Relaxed structures from a DFT study of interstitial O near the interface of HfO2 on Si(001)

They can include metastable forms and reference structures, such as a clean host or a free molecule. Learned potentials proposed many of the starting structures, and made any amorphous part.

A periodic cell (H8Hf78O181Si208), relaxed in HSE06:
475
Lattice="10.8885 10.8885 0 -10.8885 10.8885 0 -0.3885 -0.5417 31.6355" pbc="T T T"
O 1.337 9.354 0.18
O 1.337 20.245 0.198
O 1.154 4.121 0.33
O 1.179 15.023 0.315
Si -3.252 8.379 0.417
Si 7.641 8.393 0.401
Si 0.165 10.481 0.405
Si 5.365 10.71 0.45
Si 0.166 21.372 0.415
Si -5.533 10.694 0.461
Si 2.37 3.052 0.576
Si 2.398 13.957 0.568
Si -0.037 5.188 0.663
Si 2.391 8.222 0.71
Si -3.444 14.09 0.75
Si -5.045 15.901 0.724
Si 5.828 15.85 0.749
Si -0.03 16.068 0.669
Si 2.39 19.11 0.723
Si 7.437 14.066 0.777
Si 1.219 1.306 1.717
Si -1.56 9.486 1.703
Si 9.328 9.486 1.704
Si 1.229 12.198 1.693
Si -4.357 12.237 1.844
Si -1.596 4.034 1.948
Si 3.971 4.115 1.904
Si -4.199 6.789 1.916
Si 6.71 6.806 1.925
Si -6.967 9.5 1.915
Si 3.925 9.504 1.895
Si 6.529 12.221 1.871
Si 3.968 14.988 1.946
Si 1.13 6.747 1.975
Si -1.594 14.921 1.953
Si 1.13 17.631 1.981
Si -2.877 10.879 3.115
Si 8.016 10.871 3.129
Si -0.171 2.608 3.167
Si 5.284 8.13 3.245
Si -0.265 8.157 3.211
Si -8.344 10.906 3.205
Si 2.546 10.905 3.192
Si -0.164 13.493 3.159
Si -0.263 19.046 3.213
Si 2.589 5.443 3.269
Si -2.847 5.471 3.317
Si -5.608 8.12 3.251
Si 5.212 13.546 3.303
Si -5.676 13.564 3.275
Si 2.582 16.331 3.285
Si -2.834 16.369 3.321
Si 1.194 4.021 4.532
Si -4.221 9.521 4.53
Si 1.153 9.523 4.527
Si 6.666 9.519 4.539
Si -1.537 12.193 4.549
Si 1.19 14.903 4.538
Si 1.152 20.41 4.533
Si 3.908 6.806 4.627
Si -7.012 12.22 4.63
Si 3.868 12.205 4.642
Si 9.35 12.195 4.557
Si -4.264 14.956 4.576
Si 6.622 14.95 4.587
Si 3.907 17.692 4.637
Si -1.51 6.809 4.664
Si -1.503 17.701 4.673
Si -0.129 5.401 5.93
Si 2.515 8.169 5.924
Si 5.29 10.847 5.927
Si -5.597 10.853 5.917
Si -0.193 10.851 5.93
Si 10.696 10.852 5.934
Si -2.889 13.58 5.908
Si 7.998 13.578 5.918
Si -0.128 16.288 5.936
Si 2.514 19.058 5.93
Si 2.522 2.702 5.958
Si 5.266 5.417 5.955
Si -2.905 8.175 5.952
Si 7.983 8.173 5.957
Si 2.519 13.586 5.964
Si 5.264 16.303 5.963
Si 1.161 1.334 7.288
Si -1.521 4.054 7.265
Si 3.899 4.059 7.314
Si -4.259 6.798 7.289
Si 1.202 6.775 7.306
Si 6.628 6.795 7.29
Si -6.978 9.506 7.269
Si -1.54 9.506 7.318
Si 3.908 9.5 7.274
Si 9.348 9.507 7.321
Si -4.249 12.222 7.286
Si 1.157 12.219 7.292
Si 6.636 12.22 7.293
Si -1.523 14.941 7.265
Si 3.897 14.943 7.318
Si 1.202 17.661 7.311
Si -0.18 2.703 8.645
Si -2.877 5.431 8.609
Si -5.637 8.139 8.64
Si 5.251 8.135 8.644
Si -8.339 10.867 8.615
Si 2.548 10.865 8.618
Si -0.184 13.591 8.647
Si -2.877 16.317 8.61
Si 2.555 5.422 8.686
Si -0.179 8.13 8.66
Si -2.903 10.867 8.674
Si 7.985 10.866 8.678
Si -5.615 13.576 8.654
Si 5.272 13.575 8.659
Si 2.554 16.309 8.69
Si -0.18 19.018 8.661
Si -1.53 1.354 10.009
Si 1.176 4.046 10.026
Si -4.233 4.086 9.966
Si -6.957 6.781 10.032
Si -1.537 6.757 10.014
Si 3.931 6.778 10.034
Si -9.678 9.503 9.978
Si -4.292 9.494 10.011
Si 1.209 9.502 9.982
Si 6.597 9.492 10.014
Si -7.004 12.212 9.997
Si -1.532 12.243 10.01
Si 3.882 12.21 10.001
Si 1.174 14.934 10.028
Si -4.233 14.972 9.966
Si -1.538 17.645 10.015
Si -0.135 -0.009 11.326
Si -2.875 2.755 11.336
Si -2.947 8.091 11.346
Si 7.943 8.09 11.349
Si -0.136 10.882 11.328
Si -2.878 13.642 11.339
Si 2.539 2.675 11.381
Si -5.588 5.399 11.367
Si -0.171 5.411 11.395
Si 5.304 5.397 11.37
Si -8.33 8.155 11.357
Si 2.559 8.153 11.36
Si -5.667 10.854 11.37
Si 5.223 10.854 11.372
Si 2.537 13.564 11.384
Si -0.172 16.3 11.397
Si -1.539 9.494 12.569
Si 9.353 9.492 12.572
Si -4.313 12.316 12.612
Si 6.579 12.318 12.61
Si 3.935 4.027 12.704
Si 1.239 6.768 12.711
Si 3.932 14.919 12.705
Si 1.239 17.659 12.71
Si 1.191 1.322 12.776
Si -1.527 4.06 12.78
Si -4.267 6.732 12.787
Si 6.624 6.731 12.792
Si -7.01 9.488 12.776
Si 3.879 9.488 12.778
Si 1.189 12.212 12.78
Si -1.528 14.949 12.781
Si -2.906 10.932 13.791
Si 7.988 10.936 13.79
Si -0.201 8.152 13.935
Si -0.199 19.038 13.941
Si -0.129 2.723 14.15
Si 2.645 5.405 14.074
Si -5.672 8.085 14.123
Si 5.221 8.087 14.126
Si -5.624 13.582 14.116
Si 5.267 13.586 14.111
Si 2.64 16.297 14.076
Si -2.897 5.374 14.184
Si -8.351 10.859 14.178
Si 2.539 10.86 14.178
Si -0.133 13.614 14.154
Si -2.893 16.262 14.191
Si -4.217 9.596 15.133
Si 6.68 9.6 15.132
Si -1.645 1.32 15.283
Si -1.652 12.207 15.281
Si -1.429 6.775 15.379
Si -9.773 9.421 15.411
Si 1.113 9.421 15.406
Si -1.42 17.659 15.391
Si 1.308 4.087 15.491
Si -6.932 12.191 15.544
Si 3.961 12.197 15.537
Si 1.301 14.984 15.497
Si -4.3 4.03 15.575
Si -6.969 6.717 15.608
Si 3.921 6.718 15.606
Si -4.298 14.913 15.577
Si -2.783 8.348 16.415
Si 8.118 8.355 16.413
Si -0.57 10.597 16.543
Si 1.98 7.613 16.619
Si 10.325 10.602 16.553
Si 1.985 18.504 16.629
Si 0.328 5.866 16.668
Si -5.344 10.873 16.732
Si 5.555 10.887 16.725
Si 7.68 13.19 16.749
Si 0.33 16.756 16.702
Si -3.217 13.179 16.754
Si 2.909 2.962 16.876
Si 2.906 13.853 16.865
Si 5.14 5.203 17.077
Si 5.135 16.09 17.083
O -1.718 9.488 17.181
O 9.181 9.489 17.192
O -3.913 7.655 17.309
O 6.986 7.663 17.306
O -4.263 12.001 17.294
O 6.635 12.012 17.292
O 4.034 4.014 17.54
O 4.025 14.904 17.539
H -2.514 2.847 17.94
O -5.892 9.9 17.949
O 5.011 9.915 17.945
H -2.522 13.719 17.947
O -0.293 0.416 18.018
H 2.172 8.032 18.025
O -0.301 11.302 18.007
H 2.195 18.936 18.028
O -0.039 5.412 18.172
O 2.335 13.206 18.249
O -0.034 16.313 18.21
O 2.359 2.326 18.279
O -5.166 5.754 18.507
O 5.728 5.761 18.498
Hf -4.912 7.996 19.019
Hf 5.977 8.013 19.001
Hf -1.666 10.229 19.294
Hf 9.238 10.224 19.312
O -3.167 8.969 19.389
O 7.727 8.975 19.394
Hf 0.993 12.292 19.441
Hf 1.008 1.391 19.458
O 3.917 7.929 19.537
O -9.214 10.299 19.544
O 1.685 10.313 19.531
O -6.977 7.889 19.581
Hf -7.203 9.993 19.707
Hf 3.692 10.031 19.696
O -0.294 2.847 19.785
O -2.319 6.144 19.825
O -0.317 13.731 19.773
Hf -0.783 4.87 19.917
O -2.81 11.78 19.883
O 8.101 11.785 19.882
O -6.568 11.956 19.941
O 4.339 11.973 19.928
O -2.315 17.024 19.854
O 5.98 13.904 20.045
Hf -0.772 15.742 19.959
O -4.927 13.899 20.056
Hf -6.952 14.06 20.184
Hf 3.942 14.072 20.214
O -0.776 8.754 20.291
O 2.479 4.587 20.416
Hf -4.056 4.96 20.441
Hf -4.06 15.841 20.442
O -0.784 19.643 20.352
O 2.485 15.464 20.487
O -2.369 3.775 20.629
O -5.389 9.73 20.607
O 5.506 9.751 20.606
O -2.385 14.66 20.647
O -4.37 7.119 20.723
O 6.507 7.12 20.706
O -0.396 0.384 20.769
O -0.399 11.272 20.761
Hf -4.648 11.783 20.777
Hf 6.256 11.811 20.771
O 4.808 5.08 21.026
O 2.091 12.879 21.044
O 4.819 15.946 21.05
O 2.072 1.977 21.085
Hf 3.341 6.66 21.091
Hf -2.511 7.857 21.161
Hf 3.344 17.507 21.151
Hf -2.533 18.726 21.152
Hf -1.654 2.024 21.349
Hf -1.684 12.892 21.374
O 0.342 5.287 21.497
O 1.52 7.661 21.532
Hf -10.013 9.595 21.488
Hf 0.862 9.596 21.459
O 0.339 16.172 21.541
O -7.923 10.044 21.621
O 2.961 10.087 21.622
O 1.526 18.542 21.591
O -3.245 9.862 21.867
O 7.645 9.876 21.889
Hf 1.679 3.891 22.195
O -3.571 12.805 22.197
O 7.356 12.819 22.178
O -6.941 13.848 22.216
O 4.048 13.769 22.232
O -6.453 7.65 22.346
O 4.434 7.683 22.297
Hf 1.655 14.707 22.277
O -1.735 6.352 22.394
O -1.733 17.292 22.425
O -3.973 4.946 22.477
O -0.23 13.715 22.548
O -3.988 15.831 22.491
O -0.148 2.765 22.573
O -5.662 11.368 22.62
O 5.262 11.371 22.634
Hf 5.699 9.135 22.742
Hf 3.203 11.772 22.736
O -0.686 8.743 22.826
Hf -5.181 9.1 22.767
Hf -7.691 11.729 22.758
O 2.994 5.514 22.862
O 3.04 16.31 22.943
O -0.607 19.686 22.944
Hf 0.157 6.787 22.97
Hf 0.178 17.664 23.013
O -3.45 7.943 23.227
O 7.411 7.96 23.233
O 1.094 10.666 23.248
O -9.736 10.8 23.202
Hf 5.037 15.408 23.222
Hf -5.905 15.486 23.179
O -1.643 11.643 23.393
O 9.195 11.63 23.444
Hf -2.253 9.746 23.707
Hf 8.612 9.699 23.735
O 2.036 13.161 23.663
O 2.016 2.402 23.768
O 0.867 5.073 24.035
Hf -3.026 5.999 24.012
Hf -3.033 16.894 24.032
Hf 0.099 1.437 24.13
Hf -4.108 12.347 24.118
Hf 0.211 12.381 24.079
Hf 6.824 12.366 24.096
O 0.857 15.924 24.064
O 1.618 7.797 24.298
O -5.105 14.051 24.343
O -7.495 10.321 24.395
O -4.181 10.331 24.35
O 6.675 10.344 24.426
O 6.015 14.11 24.351
O 1.651 18.581 24.368
O -5.105 5.935 24.529
O 5.794 5.981 24.523
O 3.329 10.67 24.487
O -7.804 12.816 24.567
O 4.968 8.585 24.741
O -0.939 6.654 24.822
O -5.767 8.5 24.788
O -0.954 17.524 24.849
Hf 2.585 6.091 24.924
O 3.694 4.435 24.979
Hf 2.612 16.833 24.969
O 3.7 15.108 25.104
O -2.307 4.4 25.215
O -2.38 15.293 25.244
Hf -9.179 9.531 25.287
Hf 1.673 9.617 25.259
O 0.249 13.748 25.546
O 0.269 2.839 25.553
O -5.632 12.079 25.643
O 5.178 12.229 25.622
O -2.038 9.593 25.703
O 8.878 9.612 25.72
Hf -0.351 4.799 25.762
O -10.118 11.262 25.768
O 0.736 11.309 25.783
O -2.899 12.397 25.771
O 8.024 12.394 25.781
Hf -0.39 15.677 25.783
O -3.216 17.961 25.832
O -3.197 7.005 25.852
Hf -6.082 10.169 25.906
Hf 4.812 10.275 25.885
Hf -5.166 7.163 26.134
Hf 5.691 7.257 26.098
Hf -6.582 13.824 26.059
Hf 4.394 13.864 26.441
O 1.431 5.685 26.529
O -7.223 6.811 26.488
O 3.661 6.867 26.484
Hf -1.442 7.768 26.561
O 1.412 16.519 26.565
Hf -1.454 18.652 26.587
O 0.368 8.732 26.706
O 0.371 19.573 26.748
O -7.821 9.479 26.812
O 3.074 9.516 26.768
Hf -3.051 3.276 26.878
O -4.923 4.157 26.908
Hf -3.111 14.134 26.905
O 6.233 9.171 27.044
O -5.047 14.849 26.957
O -4.636 9.139 27.085
Hf 8.056 10.744 27.336
Hf 0.543 1.808 27.375
O 2.626 2.695 27.35
O -1.07 3.382 27.368
Hf -2.86 10.713 27.352
Hf 0.486 12.711 27.366
O 2.523 13.569 27.363
O -1.105 14.262 27.371
O -0.953 5.979 27.505
O -0.992 16.868 27.52
O -1.015 0.491 27.859
O 4.532 11.193 27.945
O -1.039 11.363 27.862
O -6.363 11.18 27.99
Hf 2.377 6.641 28.125
O 6.122 6.684 28.095
O -3.724 12.53 28.084
O 7.154 12.566 28.052
Hf 2.361 17.541 28.132
O -4.742 6.682 28.154
O -1.933 8.881 28.213
O 8.94 8.901 28.221
O -9.418 11.094 28.544
O 1.46 11.098 28.55
O 3.717 5.258 28.684
Hf -0.041 9.711 28.695
O -3.067 15.199 28.735
O 3.691 16.143 28.681
Hf -0.03 20.597 28.704
O -3.042 4.294 28.75
Hf 3.143 9.921 28.784
O 4.762 13.805 28.781
Hf -5.007 4.838 28.912
Hf -7.729 9.925 28.855
Hf -5.061 15.708 28.916
Hf -0.72 4.615 29.021
O 1.667 8.442 28.972
O -9.227 8.452 29.015
Hf -0.786 15.504 29.03
O 0.603 2.96 29.066
O 0.542 13.858 29.097
Hf 2.604 3.569 29.179
O 1.258 5.335 29.185
O -6.518 8.39 29.242
Hf -4.535 8.442 29.205
O 4.386 8.427 29.239
Hf 6.364 8.432 29.164
O -3.905 10.374 29.225
O 6.951 10.4 29.18
O -6.08 13.817 29.186
Hf 2.51 14.497 29.176
O 1.218 16.245 29.195
Hf -5.214 12.015 29.32
Hf 5.674 12.017 29.287
O -3.4 7.355 30.531
O 7.511 7.394 30.509
O -0.65 10.242 30.521
O 10.247 10.246 30.528
O -6.461 10.8 30.666
O 4.462 10.858 30.663
O -5.516 4.833 30.824
O -8.193 13.248 30.776
O 2.771 13.326 30.773
O -5.46 15.919 30.844
O -1.091 5.1 30.906
H -3.549 13.201 30.929
H 7.263 13.189 30.933
O -1.111 15.981 30.924
H 2.656 7.006 31.192
H 2.66 17.897 31.206
O -4.814 8.996 31.631
O 6.083 9.014 31.623

A periodic cell (H8Hf78O181Si208, charge -2), relaxed in HSE06:
475
Lattice="10.8885 10.8885 0 -10.8885 10.8885 0 -0.3885 -0.5417 31.6355" pbc="T T T"
O -4.401 9.576 0.043
O 1.385 9.382 0.133
O 6.568 9.658 0.065
O 1.32 4.275 0.16
O 1.375 20.317 0.222
Si 0.176 10.47 0.343
Si -3.241 8.392 0.379
Si 7.655 8.418 0.422
O 1.186 15.052 0.353
Si 0.148 21.383 0.442
Si -5.491 10.735 0.521
Si 2.388 3.052 0.62
Si 0.01 5.225 0.607
Si 5.51 10.843 0.56
Si 2.399 13.968 0.557
Si 2.452 8.271 0.678
Si 5.87 15.832 0.729
Si -5.09 15.902 0.74
Si -0.019 16.103 0.693
Si 2.405 19.149 0.728
Si -3.457 14.11 0.769
Si 7.517 14.074 0.797
Si 1.188 1.335 1.742
Si -1.533 9.48 1.675
Si 1.226 12.199 1.657
Si 9.355 9.469 1.751
Si -1.512 4.05 1.943
Si -4.173 6.791 1.884
Si 1.173 6.784 1.936
Si 6.701 6.816 1.917
Si -6.943 9.516 1.931
Si 3.978 9.566 1.87
Si -4.319 12.253 1.9
Si 4.005 14.971 1.929
Si 3.979 4.101 1.961
Si 6.649 12.277 2.002
Si -1.588 14.937 1.952
Si 1.162 17.656 1.995
Si -2.831 10.873 3.119
Si -0.156 13.492 3.141
Si -0.16 2.625 3.216
Si -5.581 8.115 3.242
Si -0.237 8.165 3.192
Si 5.288 8.155 3.237
Si -8.336 10.921 3.207
Si 2.558 10.922 3.169
Si 8.082 10.865 3.201
Si -0.235 19.041 3.246
Si -2.804 5.488 3.291
Si 2.587 5.462 3.272
Si -5.655 13.56 3.321
Si 5.244 13.574 3.341
Si 2.621 16.328 3.269
Si -2.84 16.377 3.317
Si -4.197 9.518 4.522
Si 1.175 9.534 4.512
Si 1.208 14.906 4.515
Si 1.212 4.037 4.553
Si -4.228 4.091 4.594
Si 3.922 6.821 4.62
Si 6.681 9.517 4.554
Si -7.006 12.215 4.65
Si -1.509 12.194 4.551
Si 3.88 12.212 4.636
Si 9.39 12.196 4.615
Si -4.251 14.967 4.595
Si 3.935 17.689 4.634
Si 1.173 20.421 4.551
Si -1.485 6.822 4.653
Si -1.498 17.693 4.677
Si -0.123 5.41 5.938
Si -2.885 8.178 5.947
Si 2.524 8.175 5.919
Si -5.581 10.841 5.916
Si 5.295 10.848 5.927
Si -0.169 10.851 5.928
Si -2.873 13.575 5.908
Si 8.01 13.584 5.934
Si -0.116 16.276 5.926
Si 2.537 19.052 5.929
Si 2.538 2.708 5.971
Si -5.597 5.425 5.971
Si 5.271 5.428 5.958
Si 7.994 8.167 5.965
Si 10.731 10.85 5.974
Si 2.53 13.59 5.953
Si 1.188 1.34 7.311
Si -1.508 4.057 7.276
Si 3.913 4.063 7.318
Si -4.238 6.806 7.295
Si 1.212 6.78 7.306
Si 6.637 6.794 7.295
Si -6.96 9.498 7.272
Si -1.523 9.509 7.313
Si 3.917 9.497 7.274
Si 9.357 9.5 7.33
Si -4.238 12.217 7.282
Si 1.175 12.222 7.286
Si 6.64 12.218 7.295
Si -1.508 14.933 7.264
Si 3.911 14.941 7.31
Si 1.211 17.654 7.302
Si -2.867 5.429 8.615
Si -5.622 8.135 8.647
Si 5.256 8.129 8.645
Si -8.318 10.861 8.621
Si 2.555 10.862 8.613
Si -5.605 13.571 8.649
Si -0.174 13.579 8.644
Si -2.87 16.307 8.604
Si -0.169 2.703 8.655
Si 2.561 5.421 8.685
Si -0.172 8.129 8.659
Si -2.893 10.861 8.67
Si 7.987 10.857 8.68
Si 5.273 13.567 8.66
Si 2.561 16.299 8.683
Si -0.174 19.003 8.661
Si -1.524 1.345 10.004
Si 1.186 4.046 10.031
Si -4.229 4.077 9.96
Si -6.951 6.77 10.024
Si -1.527 6.755 10.016
Si 3.938 6.77 10.033
Si -9.672 9.494 9.968
Si -4.278 9.491 10.014
Si 1.213 9.503 9.975
Si 6.598 9.481 10.018
Si -6.988 12.207 10
Si -1.523 12.232 10.007
Si 3.888 12.197 10.003
Si 1.179 14.92 10.024
Si -4.225 14.964 9.96
Si -1.538 17.632 10.014
Si -0.129 -0.022 11.319
Si -2.876 2.738 11.325
Si -8.331 8.141 11.344
Si -2.938 8.085 11.35
Si 2.561 8.15 11.344
Si -0.141 10.864 11.331
Si -2.875 13.629 11.327
Si 2.547 2.667 11.379
Si -5.585 5.387 11.36
Si -0.165 5.408 11.397
Si 5.308 5.382 11.365
Si 7.941 8.076 11.352
Si -5.656 10.847 11.37
Si 5.218 10.832 11.379
Si 2.532 13.541 11.381
Si -0.181 16.277 11.391
Si -1.538 9.48 12.589
Si 9.356 9.481 12.566
Si -4.298 12.305 12.607
Si 6.584 12.294 12.6
Si 3.944 4.014 12.704
Si 1.242 6.78 12.698
Si 3.933 14.9 12.685
Si 1.228 17.643 12.686
Si 1.197 1.307 12.766
Si -1.529 4.044 12.762
Si -4.264 6.721 12.778
Si 6.618 6.715 12.796
Si -7.011 9.474 12.757
Si 3.868 9.462 12.787
Si 1.183 12.188 12.781
Si -1.542 14.928 12.782
Si -2.912 10.919 13.805
Si 7.991 10.917 13.792
Si -0.204 19.016 13.93
Si 2.651 5.422 14.041
Si -0.196 8.136 13.955
Si 2.62 16.273 14.036
Si -0.129 2.712 14.129
Si -5.675 8.077 14.103
Si 5.208 8.059 14.139
Si -5.612 13.558 14.109
Si -0.158 13.577 14.147
Si 5.26 13.555 14.086
Si -2.894 5.355 14.167
Si -8.343 10.842 14.166
Si 2.51 10.817 14.187
Si -2.91 16.239 14.198
Si -4.231 9.581 15.135
Si 6.675 9.575 15.128
Si -1.637 1.307 15.28
Si -1.651 12.167 15.309
Si 1.312 4.105 15.424
Si -1.423 6.736 15.376
Si -9.77 9.399 15.389
Si 1.278 14.959 15.45
Si -1.438 17.647 15.382
Si -4.305 4.001 15.536
Si -6.99 6.696 15.549
Si 1.083 9.402 15.463
Si -6.906 12.157 15.526
Si 3.947 12.163 15.501
Si 3.907 6.686 15.629
Si -4.315 14.888 15.594
Si -2.812 8.29 16.386
Si 8.102 8.335 16.429
Si 10.326 10.567 16.533
Si 1.963 7.574 16.645
Si -0.64 10.535 16.625
Si 1.987 18.484 16.608
Si 0.316 5.816 16.692
Si 5.545 10.875 16.704
Si 7.675 13.18 16.735
Si 0.332 16.74 16.661
Si 2.88 2.939 16.773
Si -5.342 10.838 16.772
Si -3.216 13.159 16.761
Si 2.856 13.801 16.806
Si 5.08 16.036 16.991
Si 5.11 5.152 17.123
O -4.005 7.506 17.126
O -1.78 9.411 17.176
O 9.174 9.468 17.167
O -4.268 11.988 17.285
O 6.624 12.005 17.257
O 6.986 7.663 17.352
O 3.972 14.863 17.429
O 3.985 3.953 17.566
H -2.534 2.839 17.931
O 5.007 9.916 17.922
H -2.527 13.714 17.948
O -0.266 0.347 17.996
O 2.109 2.23 17.986
H 2.182 7.976 18.049
O -5.858 9.854 17.99
H 2.229 18.897 18.009
O -0.423 11.25 18.076
O -0.059 5.311 18.168
O 2.274 13.15 18.171
O -0.017 16.29 18.164
O -5.275 5.695 18.431
O 5.723 5.711 18.528
Hf -4.983 7.843 18.863
Hf 6.018 8.039 19.077
O -3.272 8.81 19.234
Hf 9.29 10.231 19.312
Hf 0.99 1.439 19.42
O 7.783 8.979 19.43
O 1.699 10.291 19.41
Hf 0.958 12.233 19.401
O 3.951 7.915 19.534
Hf -1.79 10.131 19.459
O -6.96 7.95 19.605
O -0.463 2.777 19.696
O -2.418 5.997 19.654
Hf 3.666 10.008 19.656
O -9.139 10.391 19.665
O -0.315 13.717 19.738
Hf -7.13 10.102 19.843
O -6.584 12.085 19.772
Hf -0.841 4.796 19.932
O 8.086 11.75 19.879
O -2.893 11.814 19.882
O 4.313 11.94 19.92
Hf -0.739 15.738 19.928
O -2.238 17.073 19.861
O 5.932 13.87 19.984
O -0.656 8.592 20.13
O -4.938 14 20.091
Hf 3.896 14.038 20.247
Hf -6.976 14.219 20.191
O 2.608 4.835 20.342
O -0.696 19.649 20.285
Hf -4.113 4.871 20.404
O 2.433 15.419 20.469
Hf -4.003 15.898 20.48
O -4.468 6.992 20.587
O 5.514 9.725 20.567
O -2.365 14.684 20.584
O -2.421 3.751 20.726
Hf 6.234 11.757 20.743
O -0.368 0.381 20.799
O 2.061 2.376 20.773
O 6.588 7.139 20.755
O -5.356 9.951 20.842
O -0.367 11.253 20.755
Hf -4.742 11.991 20.797
Hf -2.607 7.701 20.998
O 2.078 12.86 21.014
O 4.903 5.148 21.124
Hf 3.351 6.665 21.093
O 4.761 15.912 21.051
Hf 3.363 17.554 21.164
Hf -2.409 18.763 21.184
Hf -1.683 12.884 21.299
Hf -1.693 1.984 21.38
O 0.395 5.207 21.433
Hf 0.809 9.513 21.389
O -2.478 9.726 21.402
O 1.559 7.607 21.528
Hf -9.935 9.611 21.537
O 0.321 16.173 21.538
O 2.896 10.055 21.556
O 1.504 18.518 21.608
O -7.864 9.893 21.738
O 7.602 9.912 21.913
Hf 1.684 3.818 22.222
O -1.701 6.254 22.23
O 7.265 12.802 22.162
O -3.526 12.908 22.154
O 4.476 7.693 22.32
O 4.032 13.743 22.254
O -7.036 14.074 22.267
Hf 1.619 14.695 22.264
O -6.526 7.693 22.415
O -1.765 17.215 22.44
O -0.203 2.776 22.517
O -4.043 4.935 22.46
O -5.939 11.742 22.544
O -0.253 13.723 22.528
O 5.203 11.333 22.609
O -3.925 15.806 22.557
Hf 5.708 9.114 22.75
Hf 3.124 11.733 22.693
O -0.819 19.566 22.763
O 3.048 5.518 22.932
Hf 0.166 6.721 22.892
O -0.476 8.694 22.877
Hf -6.076 9.585 22.899
O 3.003 16.314 22.93
O -3.326 7.903 23.02
Hf 0.14 17.658 22.995
O 1.074 10.697 23.209
Hf 4.984 15.425 23.233
Hf -5.816 15.509 23.199
O 7.419 7.986 23.29
Hf -2.297 9.611 23.413
O -1.686 11.656 23.352
O 9.203 11.673 23.389
O -9.995 10.437 23.466
O -4.128 10.42 23.455
O 1.973 2.234 23.598
O 1.997 13.146 23.648
Hf 8.618 9.769 23.708
Hf -3.097 6.067 23.89
Hf -7.02 12.682 23.901
O 0.842 5.017 24.014
Hf 6.675 12.371 24.039
Hf 0.205 1.428 24.061
Hf -3.702 12.296 24.107
Hf 0.149 12.397 24.08
O 0.825 15.957 24.074
Hf -3.037 16.952 24.056
O -5.163 13.751 24.162
O 1.649 7.678 24.328
O -7.41 10.61 24.401
O 3.297 10.554 24.396
O 5.994 14.16 24.433
O 1.613 18.625 24.375
O -5.247 6.052 24.459
O 6.609 10.358 24.461
O 5.748 5.931 24.584
O -1.019 6.629 24.711
O 4.976 8.516 24.772
Hf 2.564 5.958 24.893
O -5.833 8.811 24.878
Hf 2.583 16.877 24.944
O -0.993 17.585 24.858
O 3.605 4.147 25.102
O -2.42 4.429 25.124
Hf 1.579 9.588 25.092
O 3.623 15.123 25.093
Hf -9.29 9.59 25.306
O -2.39 15.38 25.265
O 0.172 2.837 25.518
O -2.198 9.622 25.497
O 5.006 12.22 25.515
O 0.226 13.794 25.54
Hf -0.481 4.79 25.686
O -3.304 7.056 25.738
O 8.81 9.63 25.704
O 7.904 12.397 25.714
O -2.5 12.684 25.706
Hf 4.764 10.242 25.815
O -4.494 11.33 25.801
O 0.756 11.338 25.755
Hf -0.406 15.721 25.789
O -10.111 11.359 25.863
O -3.287 17.94 25.924
O -6.826 12.5 25.963
Hf -5.253 7.317 26.075
Hf -6.205 10.434 26.145
Hf 5.622 7.217 26.161
Hf -1.544 7.826 26.4
Hf 4.286 13.849 26.401
O 1.308 5.601 26.494
O 3.602 6.719 26.509
O -7.28 6.893 26.468
O 0.254 8.787 26.575
O 3.008 9.414 26.632
O 1.388 16.57 26.564
Hf -1.527 18.682 26.588
Hf -3.211 3.295 26.708
O 0.29 19.655 26.718
O -7.958 9.562 26.905
Hf -6.861 14.216 26.895
Hf -3.095 14.209 26.915
O -4.986 15.108 26.95
O 5.832 15.064 26.889
O 6.136 9.166 27.08
Hf -3.012 10.759 27.145
O -4.768 9.121 27.165
O -1.239 3.429 27.277
Hf 7.937 10.777 27.282
Hf 0.399 12.722 27.329
O 2.435 13.591 27.337
Hf 0.329 1.86 27.379
O -1.106 6.028 27.401
O -1.113 14.366 27.391
O -1 16.937 27.549
O 2.192 2.785 27.698
O -1.111 11.365 27.777
O -1.158 0.497 27.871
O 4.399 11.199 27.893
Hf 2.17 6.516 28.042
O -3.708 12.6 28.032
O 7.021 12.618 27.96
O -4.855 6.724 28.112
O -2.033 8.887 28.069
Hf 2.303 17.599 28.114
O 5.928 6.75 28.222
O 8.84 8.914 28.222
O -6.408 11.173 28.154
O 1.372 11.081 28.507
O 3.436 4.986 28.559
Hf -0.195 9.721 28.576
Hf 2.977 9.846 28.559
O -3.163 4.351 28.698
O -9.569 11.132 28.651
O 4.631 13.84 28.742
O 3.623 16.202 28.689
Hf -0.148 20.623 28.724
O 1.569 8.362 28.817
O -3.065 15.275 28.832
Hf -5.152 4.885 28.852
Hf -7.87 9.973 28.91
O -5.955 13.822 28.912
Hf -1.118 4.691 28.965
Hf -4.996 15.757 28.97
O 1.538 19.353 29.026
O 6.902 10.478 29.143
O 0.493 13.875 29.102
Hf 2.453 14.511 29.148
Hf -0.778 15.567 29.056
O 0.124 2.994 29.215
O 0.961 5.43 29.237
Hf -4.635 8.485 29.173
Hf 6.306 8.535 29.211
O -3.93 10.412 29.175
Hf 5.552 12.044 29.226
O 1.188 16.282 29.204
O -6.622 8.456 29.33
O 4.372 8.72 29.444
Hf -5.146 12.036 29.363
Hf 1.999 3.661 29.492
O -3.434 7.394 30.482
O 7.444 7.402 30.527
O -0.692 10.18 30.468
O 10.152 10.214 30.575
O 2.724 13.348 30.747
O -5.514 4.795 30.803
O -6.394 10.909 30.776
O -8.219 13.169 30.803
O -5.649 15.855 30.849
O -1.2 5.112 30.934
O 4.723 11.187 30.894
H -3.595 13.203 30.94
H 7.358 13.146 30.983
O -1.105 16.037 30.964
H 2.707 7.032 31.166
H 2.654 17.934 31.203
